{"formula": "triclinic Cs4IrS3O", "sg": "P1", "xc": "HSEsol", "remark": "not the ground state", "magnetization M [μ_B/atom]": 0.3}
{"formula": "(11-20) trigonal FeCo3Pd2 surface", "sg": "P3m1", "case": "3.9 Å film", "xc": "PBEsol", "magnetization M [μ_B/atom]": 1.5}
{"formula": "(100) tetragonal Rb2VF2Br4 surface", "sg": "I4/mmm", "case": "11.2 Å film", "xc": "HSE06", "magnetization M [μ_B/atom]": 0.1}
{"formula": "Co3GaAl3", "sg": "R-3m", "xc": "r2SCAN", "magnetization M [μ_B/atom]": 0.1}
{"formula": "FeCoPt", "sg": "I4mm", "case": "(110) surface, 3.8 Å film", "xc": "PBEsol", "magnetization M [μ_B/atom]": 1.8}
{"formula": "CsCo2S2", "sg": "I4/mmm", "xc": "MVS", "magnetization M [μ_B/atom]": 1.0}
{"formula": "tetragonal CoPd2", "sg": "I4/mmm", "xc": "SOGGA", "magnetization M [μ_B/atom]": 0.9}
{"formula": "YScCu", "case": "(110) film, about 12 Å thick (on the ordered crystal's own axes), with Pd for the outermost Cu", "xc": "BLYP", "magnetization M [μ_B/atom]": 0.0}
{"formula": "(001) orthorhombic Fe2Rh2Pt5 surface", "sg": "Fmmm", "case": "11.5 Å film", "xc": "BEEF-vdW", "magnetization M [μ_B/atom]": 1.0}
{"formula": "(111) cubic Fe3As surface", "sg": "Pm-3m", "case": "8.3 Å film", "xc": "HSE06", "magnetization M [μ_B/atom]": 2.2}
{"formula": "Mg3Tb", "sg": "Fm-3m", "xc": "OFR2", "magnetization M [μ_B/atom]": 1.4}
{"formula": "(100) tetragonal CeCuOTe surface", "sg": "P4/nmm", "case": "4.0 Å film", "xc": "r2SCAN", "magnetization M [μ_B/atom]": 0.2}
{"formula": "BaCo2N2", "case": "(101) film, about 8 Å thick (on the ordered crystal's own axes), with Fe for the outermost Co", "xc": "PBEsol", "magnetization M [μ_B/atom]": 0.1}
{"formula": "(110) cubic CmO2 surface", "sg": "Fm-3m", "case": "9.5 Å film", "xc": "PBEsol", "magnetization M [μ_B/atom]": 2.0}
{"formula": "FeRhPdZn", "sg": "F-43m", "case": "(110) surface, 8.4 Å film", "xc": "HISS", "magnetization M [μ_B/atom]": 1.0}
{"formula": "NiTi2O5", "sg": "Cmcm", "case": "(001) surface, 4.9 Å film", "xc": "r2SCAN", "magnetization M [μ_B/atom]": 0.2}